Simulation summary

Formula, Symmetry, System, Theory, Remark, Result
Co₅Cu, P-62m, -, PBEsol, -, DOS near EF (about ±0.4 eV) 0.890 states/eV per atom; spin polarization near EF -58.64 %; max. atomic spin moment ms 1.593 μB
CHf₂N, P4/mmm, -, AM05, doubtful, DOS near EF (about ±0.4 eV) 0.222 states/eV per atom; mixing energy relative to HfC and HfN in the Fm-3m structure -54.24 meV atom⁻¹
As₂Cu₂Mg₃Te, P4/mmm, -, PBE, -, DOS near EF (about ±0.4 eV) 0.315 states/eV per atom
HoN₂Y, P4/mmm, -, PBE, -, DOS near EF (about ±0.4 eV) 2.183 states/eV per atom; spin polarization near EF -98.28 %; max. atomic spin moment ms 3.864 μB
CNNb₂, Pmmn, "neutral carbon interstitial (Cᵢ), 32-atom supercell", PBE, -, DOS near EF (about ±0.4 eV) 0.388 states/eV per atom
Li2F, P-3m1, "O substituting for F, 1 in 9", SCAN, -, DOS near EF (about ±0.4 eV) 0.110 states/eV per atom
CoFeNi, P3m1, "neutral nickel on the iron site (NiFe), 27-atom supercell", PBE, -, DOS near EF (about ±0.4 eV) 1.185 states/eV per atom; spin polarization near EF -60.25 %; M_tot per cell 41.66 μB; max. atomic spin moment ms 2.555 μB
ordered PtGe₀.₂₅Si₀.₇₅, P2₁/m, "platinum-site silver (AgPt) (next to 2 Ge, 4 Pt and 4 Si), 12.5% Ag doping", PBE, -, DOS near EF (about ±0.4 eV) 0.291 states/eV per atom
CGeSi₂, R3m, "silicon-site aluminum (AlSi) (next to 1 Ge and 3 Si), 1 out of 14", PBEsol, -, DOS near EF (about ±0.4 eV) 0.193 states/eV per atom
rock-salt LuSe, Fm-3m, -, PBEsol+D3(BJ), -, DOS near EF (about ±0.4 eV) 0.458 states/eV per atom
Y2C2IBr, -, "Se substituting for Br in a sheet, 1 in 4", r2SCAN, -, DOS near EF (about ±0.4 eV) 0.227 states/eV per atom
N₇NbTi₆, R-3m, -, LDA, -, DOS near EF (about ±0.4 eV) 0.434 states/eV per atom
ordered Sn₀.₃₇₅Si₀.₃₇₅Ge₀.₂₅, P1, -, optB86b-vdW, -, DOS near EF (about ±0.4 eV) 0.283 states/eV per atom
Zr3Ti2Si3, P63/mcm, -, PBEsol, -, DOS near EF (about ±0.4 eV) 0.580 states/eV per atom
Ti2NbCN2, Amm2, -, SCAN, -, DOS near EF (about ±0.4 eV) 0.368 states/eV per atom
Al₄Bi₂PSb, P3m1, "neutral missing antimony atom (VSb), 32-atom supercell", PBE+D3(BJ), -, DOS near EF (about ±0.4 eV) 0.227 states/eV per atom